Calculated properties

## [Ag(C3H3N2)2]⁻ anion in water, linear, singlet, ligand bound by 2 ring N; ligand, in any protonation state: pyrazole
B3LYP-D4/C-PCM with no outer waters results
highest harmonic wavenumber: 3250 cm-1

## amorphous In-Zn-O with In:Zn = 5:1, In atom (neighbours O at 2.04, 2.11, 2.15, 2.19 and 2.55 Å; nearest metal In at 3.21 Å; 2.26 Å from the defect) at an O vacancy with one H 2.6 Å away (charge 0; as H on metal; the missing O was bonded to 3 In; the metals nearest to the vacant site are In at 2.0 Å, In at 2.1 Å, In at 2.3 Å, Zn at 3.3 Å and Zn at 3.3 Å)
HSE06 on r2SCAN geometries results
remark: not checked against measurements; a learned potential made the glass; it may ionize in a larger cell; this method's Ga and In couplings were 30 to 70% too small in two measured radicals; the isotropic part lacks core polarization; this form is never the stable one in HSE06
isotropic ¹¹⁵In hyperfine coupling: 419 MHz
principal ¹¹⁵In hyperfine value (smallest in size): 407 MHz
principal ¹¹⁵In hyperfine value (middle in size): 409 MHz
principal ¹¹⁵In hyperfine value (largest in size): 441 MHz

## Cl at the Σ9 (114)[1-10] symmetric tilt grain boundary in fcc Ir, solute coverage 0.8 atoms/nm²
r2SCAN meta-GGA results
remark: this method missed its lab check; a lower structure may exist
segregation energy from its most stable site in bulk Ir (negative if bound) (most stable site): -2.15 eV

## SiH2Cl(ads) on (Co,Si)-terminated CoSi(100) with PF3(ads) already present at 4.3 nm⁻², cell cross-section 1.17 nm^2
rev-vdW-DF2 results
net Bader charge on the adsorbate: 0.09 e
work function change on adsorption: 0.20 eV
highest harmonic wavenumber of the adsorbate: 2167 cm-1

## near-interface trivalent germanium (two Ge back bonds, one O back bond), GeO2 on Ge(001), 0.9 Å into the Ge from interface 1, total charge 0, reaction: Ge-F + H2O → Ge-OH + HF
r2SCAN meta-GGA results
remark: one path at one site in one model; not checked against measurements
energy of the initial state relative to the neutral passivated site alone and H2O in the gas: -0.20 eV
energy of the transition state relative to the neutral passivated site alone and H2O in the gas: 0.60 eV
energy of the final state relative to the neutral passivated site alone and H2O in the gas: -0.13 eV

## (111)-oriented CaF2 surface, reaction Ca* + F* + C2H6(g) → Ca(C2H5)* + HF(g) at a top Ca atom (originally bonded to 7 F), 1.52 nm^2 surface supercell
RPBE//r2SCAN+rVV10 results
remark: not checked against measurements
reaction energy of the ligand's uptake: 3.55 eV

## beta-Ga2O3, Ir_Ga, charge +2, spin 1, on the Ga site with 6 O at a mean 2.00 Å, about Cs symmetry, nucleus: Ga with 4 O at 1.82 to 1.90 Å, 3.41 Å from the atom with the most spin, mean of 2 alike
r2SCAN on HSE06 geometries results
quadrupole coupling eQVzz/h of ⁶⁹Ga: 24.0 MHz
net spin on the atom (in its Voronoi cell): 0.000 electrons

## Ru (space group P6_3/mmc), interstitial C paired with W substituting for Ru, separated by 4.54 Å, 1 host atom adjacent to both, 6 Ru around C, 96-site supercell
r2SCAN meta-GGA results
remark: not checked against measurements; may not be converged with the k-mesh
binding energy (positive if they attract): 0.005 eV

## Hf(MeCp) adsorbed on Si-terminated HfSi(210) (axes b < c < a)
rev-vdW-DF2 results
shortest bond from adsorbate Hf to surface Si: 2.54 Å
shortest bond from adsorbate Hf to surface Hf: 3.14 Å
longest Hf-C bond length within the adsorbate: 2.51 Å
longest C-C bond length within the adsorbate: 1.50 Å

## molybdenum silicide MoSi2 (space group I4/mmm), migration of the S interstitial
r2SCAN+rVV10 on rescaled r2SCAN geometries results
remark: not checked against measurements
migration barrier for diffusion in three dimensions (without zero-point energy): 1.23 eV
migration barrier for diffusion in three dimensions (with zero-point energy from r2SCAN): 1.20 eV

## hydroxylated (111) surface of bixbyite-type In2O3, bearing 3.4 bridging OH groups per square nanometre, reaction O-GaEt2* + H2O → O-GaEt(OH)* + C2H6 (co-reactant's ligand exchange; following O-H* + GaEt3 → O-GaEt2* + C2H6; the grafted Ga is bonded to one O and one OH of the surface), periodic surface cell, 1.78 nm²
RPBE//r2SCAN+rVV10 results
remark: not checked against measurements
adsorption energy before reaction (negative if bound): -0.42 eV
reaction energy (from the separated reactants to the separated products): -0.91 eV
reaction energy (from the separated reactants to the separated products, at the best site found): -1.43 eV
reaction energy (from the separated reactants to the adsorbed products, before desorption): -0.70 eV
desorption energy of the gaseous product: -0.21 eV

## (001)-oriented polar orthorhombic Hf0.5Zr0.5O2 (space group Pca2_1) between short-circuited (110)-oriented molybdenum electrodes, abrupt-interface single-domain slab with 8 cation planes, ordered cation arrangement, +2% equibiaxial strain, film lattice imposed in plane on bcc Mo, zero of polarization at cubic fluorite
PBEsol on r2SCAN+rVV10 geometries results
remark: not checked against measurements
out-of-plane electric field in the film (negative if it opposes the polarization): 0.9 MV/cm

## reaction [Ce(C2H3O2)2(H2O)6]⁺ + C2H3O2⁻ ⇌ [Ce(C2H3O2)3(H2O)4] + 2 H2O in aqueous solution, ligand, in any protonation state: acetate
PBE0-D3(BJ)/SMD//B3LYP-D4 with no outer waters results
remark: the same calculation in ωB97M-V/SMD missed its lab check; the method's mean absolute error on like measurements is 10.0 log units
log10 of the binding constant at 25 °C: 5.0

## H-terminated Si0.5Ge0.5(100)-(2×1) with one H per dimer atom, etch step (*Si)SiH3 → *SiH + SiH2(g) (SiH2 leaving; once the site has reacted with 2 H2), the Si whose bonds of 1.48 Å and 2.35 Å are severed, initially bonded to H (1.48, 1.49, 1.49 Å) and Si (2.35 Å), simulation cell of 1.22 nm²
RPBE//r2SCAN+rVV10 results
remark: r2SCAN+rVV10 missed its lab check on desorption; may include the relief of strain in an etched pit; one random arrangement of the alloy
reaction energy (to the separated products): 2.09 eV

## reactant complex for gas-phase oxidative addition of CH3CH2I to RuCl2(CO)2 to give Ru(C2H5)Cl2I(CO)2, 2S+1 = 1
ωB97X-D3(BJ) results
C-I distance (bond that the reaction breaks): 2.13 Å
C-I Mayer bond order (bond that the reaction breaks): 0.99
Ru-C distance (bond that the reaction forms): 3.85 Å
Ru-C Mayer bond order (bond that the reaction forms): 0.00
Ru-I distance (bond that the reaction forms): 2.67 Å
Ru-I Mayer bond order (bond that the reaction forms): 0.57

## Al2O3/As-terminated In0.5Ga0.5As(001), Al atom (bonded to 1 F at 1.74 Å, 4 O at 1.91 to 2.19 Å and 1 As at 2.66 Å; bonded to the added F; 1.2 Å into the amorphous Al2O3 from the interface) at an As dangling bond (backed by one Al, one Ga and one In) with added F (charge -1; spin moment 1 μB; 0.3 Å into the In0.5Ga0.5As from the interface) in a stack
HSE06 ΔSCF results
remark: atoms' shifts narrowly missed their lab check; one small model of the interface; the alloy is an ordered stand-in; the mean of any spin-split line; the passivant doesn't stay bonded at the defect; the defect has rebonded away from its first site; the frozen core made Al's shifts 12% off in test molecules
core-level Al 2p binding-energy shift (relative to the same atom without the defect): -0.70 eV

## AlF3, recoiling F atom, α-AlF3 structure, bonded to 2 Al, 176-atom cell at 0 K, kicked along [0.76 0.24 -1 0.91], 28° from pointing at a bonded neighbour, on a line that passes 0.7 Å from the F atom 5.0 Å ahead
r2SCAN molecular dynamics results
farthest excursion of the struck atom (after a recoil of 11.9 eV): 1.19 Å
farthest excursion of the struck atom (after a recoil of 14.3 eV): 1.32 Å
farthest excursion of the struck atom (after a recoil of 17.2 eV): 1.48 Å
farthest excursion of the struck atom (after a recoil of 20.6 eV): 1.69 Å
farthest excursion of the struck atom (after a recoil of 24.8 eV): 1.97 Å
farthest excursion of the struck atom (after a recoil of 29.7 eV): 2.30 Å

## baddeleyite (ZrO2), C_O–Y_Zr center, charge 0, spin 1/2, on the O site with 3 Zr at a mean 2.09 Å, about C1 symmetry, nucleus: O with 1 C at 1.44 Å and 3 Zr at 2.24 to 2.26 Å, 1.44 Å from the atom with the most spin
HSE06 hybrid DFT results
isotropic ¹⁷O hyperfine coupling a: -9.43 MHz
axial ¹⁷O hyperfine coupling b (A∥ = a + 2b): -12.1 MHz
quadrupole coupling eQVzz/h of ¹⁷O: -7.18 MHz
field-gradient asymmetry η: 0.39
net spin on the atom (in its Voronoi cell): 0.074 electrons
net s spin on the atom (in its PAW sphere): 0.001 electrons

## decomposition of Al(CH3)2Cl* to Al(CH3)2* + Cl* over Al/Sc-terminated Al3Sc(111) in the presence of coadsorbed CH3 (8.6 nm⁻²), cell cross-section 1.16 nm^2
harmonic transition-state theory on RPBE//rev-vdW-DF2 results
remark: may be too fast, as any rise to the separated fragments isn't counted; the reactant is unbound in this method, so this means little
log10 of the forward rate constant in s⁻¹ (200 °C): -10.0
log10 of the forward rate constant in s⁻¹ (300 °C): -6.3
log10 of the forward rate constant in s⁻¹ (400 °C): -3.6

## shorted MIM capacitor with a wurtzite Al0.67Sc0.33N(0001) dielectric and Pt(111) electrodes, 8 cation planes thick, ordered alloy with zigzag chains of the rarer cation, fcc Pt strained to fit the film, single domain, with 1/3 O added for each outermost cation at its top interface, polarized away from the top interface
PBEsol on r2SCAN+rVV10 geometries results
remark: the same calculation in HSE06 missed its lab check; an interface reacted
electron barrier (interface that the polarization points away from): 1.26 eV
electron barrier (interface that the polarization points toward): 1.90 eV
hole barrier (interface that the polarization points away from): 1.67 eV
hole barrier (interface that the polarization points toward): 1.03 eV

## V/Mo(100) (single adatom)
r2SCAN+rVV10 results
remark: this method missed its lab check on barriers; the slab's magnetism may be an artefact
hopping diffusion barrier in the easiest direction: 0.860 eV

## Cu (space group Fm-3m), brittle cleavage along a (100) sheet of Ag solutes occupying Cu lattice sites, Ag areal density 3.92 nm⁻², i.e. 1 per 4 in-plane primitive cells, uncharged cell, interlayer spacing 1.79 Å at the cut
r2SCAN+rVV10 on r2SCAN geometries results
remark: not checked against measurements
relaxed work of separation (both faces together): 3.65 J/m²

## ordinary bond between two Si atoms near the boundary between SiO2 and Si0.75Ge0.25(001) epitaxially strained to Si, 1.5 Å into the Si0.75Ge0.25 from interface 1, total charge 0, reaction: Si-Si + H2 → Si-H + H-Si
HSE06 hybrid DFT results
remark: one path at one site in one model; not checked against measurements
energy of the initial state relative to the neutral site alone and H2 in the gas: 1.18 eV
energy of the transition state relative to the neutral site alone and H2 in the gas: 2.30 eV
energy of the final state relative to the neutral site alone and H2 in the gas: 0.86 eV

## gas-phase ligand exchange Rh(EtCp)(chd) + AlCl3 → Rh(chd)Cl + Al(EtCp)Cl2, chd: 1,3-cyclohexadiene
transition-state theory with Eckart tunneling on PBE0-D3(BJ)//ωB97X-D3(BJ) results
remark: not checked against measurements; in ωB97M-V at 300 °C it's limited by the products' separation, so only an upper bound; overstated, as the saddle lies below the reactants
log10 of the rate constant in cm³ molecule⁻¹ s⁻¹ (100 °C, high-pressure limit): -26.1
log10 of the rate constant in cm³ molecule⁻¹ s⁻¹ (200 °C, high-pressure limit): -22.3
log10 of the rate constant in cm³ molecule⁻¹ s⁻¹ (300 °C, high-pressure limit): -19.8
log10 of the rate constant in cm³ molecule⁻¹ s⁻¹ (400 °C, high-pressure limit): -18.1

## NH3 overlayer on RuAl(110) with both Al and Ru exposed, cell cross-section 1.01 nm^2
RPBE//rev-vdW-DF2 results
remark: not checked against measurements; at best metastable in rev-vdW-DF2
mean adsorption energy per adsorbate (negative if bound) (6.9 per nm²): -0.11 eV

## hafnium oxide HfO2 (space group Pca2_1), In_Hf, charge -2, spin 1/2, about C1 symmetry, nucleus: O with 2 Hf at 1.97 to 2.06 Å and 1 In at 2.29 Å, 2.29 Å from the atom with the most spin
DD-PBE0 on HSE06 geometries results
remark: this charge is never the stable one; the electron may be partly the host's own
isotropic ¹⁷O hyperfine coupling a: -58.0 MHz
axial ¹⁷O hyperfine coupling b (A∥ = a + 2b): -5.54 MHz
quadrupole coupling eQVzz/h of ¹⁷O: 1.72 MHz
net spin on the atom (in its Voronoi cell): 0.049 electrons

## Si2N2O (space group Cmc21), Ni on Si's site, charge -1, spin 3/2, about C1 symmetry, nucleus: Si with 1 O at 1.63 Å and 3 N at 1.68 to 1.73 Å, 3.0 Å from the atom with the most spin
PBEsol on HSE06 geometries results
remark: the isotropic part lacks core polarization
isotropic ²⁹Si hyperfine coupling a: 1.11 MHz
axial ²⁹Si hyperfine coupling b (A∥ = a + 2b): -0.42 MHz

## dangling bond of O3≡Si• type near the Si(110)/SiO2 interface, 4.3 Å into the amorphous SiO2 from interface 2, total charge 0, reaction: Si-H + HCl → Si-Cl + H2
r2SCAN meta-GGA results
remark: one path at one site in one model; the reactants have a lower arrangement; not checked against measurements
energy of the initial state relative to the neutral passivated site alone and HCl in the gas: 0.98 eV

## the gas-phase dissociative ionization e⁻ + PdCpF → PdF + Cp⁺ + 2 e⁻
CCSD(T)//ωB97X-D3(BJ) results
remark: not checked against measurements; a ground state's spin is unsure
thermochemical threshold energy at 0 K: 10.85 eV

## wurtzite AlN (space group P6_3mc), Zr_Al–v_N center, charge +1, spin 1/2, about Cs symmetry, nucleus: Al with 4 N at 1.89 to 1.90 Å, 3.19 Å from the atom with the most spin
PBEsol on HSE06 geometries results
quadrupole coupling eQVzz/h of ²⁷Al: 1.15 MHz
net spin on the atom (in its Voronoi cell): 0.033 electrons

## transition state of the gas-phase reaction Hf(MeCp)2(CH3)2 + cyclo[NHSiH2NHSiH2] → Hf(NHSiH2NHSiH2(cyclo[C(CH3)CHCHCHCH]))(MeCp)(CH3)2, singlet path; second reactant: a molecular model of a silazane ring of two Si; surface modeled: silicon nitride
ωB97X-D3(BJ) results
Si-C distance (forming bond): 2.06 Å
Si-C Mayer bond order (forming bond): 0.64

## unsupported (111) nanosheet comprising 6 cationic layers of orthorhombic Pca21-ZrO2, c-polarized, +P face with 1 extra OH⁻ and −P face with 1 extra H⁺, doped 2 La for Zr with 1 O vacancy per 46 Å² cell, dopants at the −P surface
r2SCAN+rVV10 results
remark: not checked against measurements; includes a lasting rearrangement of the host
solution energy (taking up hexagonal La2O3 and giving off monoclinic ZrO2): -0.690 eV per La